Calculated properties

| Formula | Space group | Method | MAE per unit volume [MJ/m³] | Magnetic anisotropy ΔE [meV per magnetic atom] |
|---|---|---|---|---|
| cubic GaMnPdRu | No. 216 | r²SCAN + spin-orbit coupling | 1.10 | 0.38 |